{"compound": "Ta2N", "space_group": "P-3m1", "system": "free-standing 1.47 nm thick (0001) film, 9 atomic layers, both faces Ta-terminated and cut 1.26 Å above the next N layer, 300 K, current along [1-100]", "method": "r²SCAN", "remark": "not checked against measurements", "ballistic conductance per unit width [G₀/nm]": 8.59, "Sharvin conductance per unit area [×10¹⁵ S/m²]": 0.453, "ballistic G/A as a fraction of the bulk value": 0.642, "bulk-normalized conductivity (CRTA, same τ as bulk)": 0.466}
{"compound": "hexagonal CW", "space_group": "P-6m2", "system": "self-supporting film (orientation (10-10), thickness 3.03 nm), 24-atomic-layer slab, asymmetrically terminated, topmost layer C, 300 K, J ∥ [0001]", "method": "PBEsol on rescaled r2SCAN geometries", "remark": "not checked against measurements; functionals differ widely on its moments", "G_ball/W (ΔEF = -0.2 eV) [G₀/nm]": 16.6, "G_ball/W (ΔEF = -0.1 eV) [G₀/nm]": 16.3, "G_ball/W (ΔEF = +0.1 eV) [G₀/nm]": 16.0, "G_ball/W (ΔEF = +0.2 eV) [G₀/nm]": 14.6}
{"compound": "PdSi", "space_group": "Pnma", "system": "free-standing 1.12 nm thick (100) film, 16 atomic layers, both faces Si-terminated and cut 0.97 Å above the next Pd layer, 300 K, current along [001]", "method": "PBEsol + non-self-consistent spin-orbit coupling on rescaled r2SCAN geometries", "remark": "not checked against measurements", "ballistic conductance per unit width [G₀/nm]": 4.98, "Sharvin conductance per unit area [×10¹⁵ S/m²]": 0.347, "ballistic G/A as a fraction of the bulk value": 0.751, "bulk-normalized conductivity (CRTA, same τ as bulk)": 0.380}
{"compound": "cubic Cu", "space_group": "Fm-3m", "system": "self-supporting film (orientation (110), thickness 1.14 nm), 9 layers of atoms, upper face decorated with ordered fluorine adatoms (5.5 nm⁻²), J ∥ [1-10], T = 300 K", "method": "r²SCAN", "remark": "not checked against measurements", "G_ball/W (ΔEF = -0.2 eV) [G₀/nm]": 11.6, "G_ball/W (ΔEF = -0.1 eV) [G₀/nm]": 12.9, "G_ball/W (ΔEF = +0.1 eV) [G₀/nm]": 12.3, "G_ball/W (ΔEF = +0.2 eV) [G₀/nm]": 11.0}